When RbCaVI2Cl4 (C2) (spins alternating (110) planes) is calculated with GGA-PBEsol, the maximum site-projected spin moment is 1.849 μB and the energy relative to the solution obtained from ferromagnetic initial spins is 5.07 meV per V atom.